DFT results

We ran RPBE//rev-vdW-DF2 on the reaction MoN(CO)3* → Mo(CO)3* + N* on Mo/N-terminated β-Mo2N(001) (remark: this method puts whole depositions too far uphill) and found that its ΔEr (each adsorbed species calculated separately) is 0.04 eV.
We ran rev-vdW-DF2 on the reaction H2* + F* → HF* + H* on Si/Ti-terminated C54-TiSi2(131) (axes a < b < c) (remark: not checked against measurements) and found that its ΔEr (each adsorbed species calculated separately) is 1.34 eV.
When the elementary step cyclo[C(CH(CH3)2)CHCC(CH3)(O)CHCH]* + O* -> cyclo[C(CH(CH2)(CH3))CHCC(CH3)(O)CHCH]* + OH* on the Ru(10-15) surface is calculated with r2SCAN+rVV10//rev-vdW-DF2 (remark: not checked against measurements), the ΔEr (each adsorbed species calculated separately) is 0.01 eV.
When the reaction CH2NH* → CH2N* + H* on Ru/Si-terminated CsCl-type RuSi(110) is calculated with r2SCAN+rVV10//rev-vdW-DF2 (remark: not checked against measurements), the ΔEr (each adsorbed species calculated separately) is -0.39 eV.